First-principles data

product complex of the gas-phase ligand exchange Cu(dmap)2 + Al(CH3)3 → Cu(dmap)(CH3) + Al(dmap)(CH3)2, doublet; dmap: 1-dimethylamino-2-propoxide / ωB97X-D3(BJ) / r(Al–O) for the bond made in the reaction: 1.80 angstrom / MBO of the Al–O bond that forms in the reaction: 0.76